Ti₂Pt₂Pd(100) slab [No. 127], thickness t = 14.6 Å / DFT (LDA) / E_vac − E_F 4.79 eV
TiNbMo4Ru2 [R-3m], (11-20) surface, 6.6 Å film / hybrid DFT (HSE06) / E_vac − E_F 4.61 eV
ScZrPtPd, (110)-oriented film, with a thickness of about 9 Å / DFT (r2SCAN) / E_vac − E_F 3.67 eV
ScFeGe(001) slab [No. 139], thickness t = 12.5 Å / DFT-PBEsol / E_vac − E_F 3.66 eV
Ag2V3S6Te [P-62m], (10-10) surface, 4.7 Å film / hybrid DFT (HSE06) (remark: doubtful) / E_vac − E_F 5.38 eV
Y₅SnS₄(001) slab [No. 87], thickness t = 11.2 Å / hybrid DFT (HSE06) / E_vac − E_F 2.85 eV
Ni₈ZnSi₂(001) slab [No. 71], thickness t = 15.8 Å / DFT (LDA) / E_vac − E_F 5.16 eV
PtTeSe₄, Pt-site Li (Li_Pt) in a sheet, 12.5% Li-doped / DFT (LDA) / E_vac − E_F 5.49 eV